Simulation summary

## Mo_Ni at the Σ3 (112)[1-10] STGB in CsCl-type NiAl, one solute atom per 0.80 nm²
RPBE results
remark: not checked against measurements
impurity segregation energy at the most favourable site with respect to a substitutional lattice site in bulk NiAl (negative = exothermic): -0.28 eV